HSE run on Fe-Pd compound FePd7 in No. 225, Ni substitutional on Fe, substituted fraction x = 1/4 finished: electronic DOS in a window of about ±0.4 eV centered on the Fermi energy = 0.578 states/eV per atom, degree of spin polarisation around E_F = -71.08 %, total spin moment per cell = 22.64 μ_B, maximum local spin moment = 3.857 μ_B
r²SCAN run on Mg2TiIr5B2 (magnesium titanium iridium boride) in No. 127, Zr substitutional on Ti, substituted fraction x = 1/4 (remark: doubtful) finished: electronic DOS in a window of about ±0.4 eV centered on the Fermi energy = 0.211 states/eV per atom